First-principles data

compound & symmetry & experiment & functional & bulk modulus [GPa] \\
\hline
cubic niobium monocarbide & - & bulk modulus 296 GPa & HSE & 332 \\
Li2MgZrSe4 & P2/m & - & r²SCAN & 48 \\
Hf$_{3}$UN$_{4}$ & Pm-3m, No. 221 & - & GGA-PBEsol & 277 \\
Ag$_{8}$CuSn$_{2}$ & C2/m, No. 12 & - & PET-OMat-S (machine-learned potential) & 81 \\
CaLaAsSe & R3m, No. 160 & - & GGA-PBEsol & 57 \\
Ni5PdC2 & C2 & - & PET-OMat-S (machine-learned potential) & 186 \\
Bi$_{8}$Te$_{3}$ & R-3m, No. 166 & - & GFN1-xTB (tight binding) & 70 \\
Fe$_{2}$MnGeN & I4/mcm, No. 140 & - & SevenNet-0 (machine-learned potential) & 132 \\
MgYScPd3 & I4/mmm & - & HSE & 98 \\
Pt$_{3}$Ag$_{7}$ & Pmm2, No. 25 & - & PET-OMAD-S (machine-learned potential) & 151 \\
Ti$_{3}$Co$_{2}$Cu & P4/mmm, No. 123 & - & EAM (force field) & 123 \\
AgBi2F8 & C2/m & - & r²SCAN & 65 \\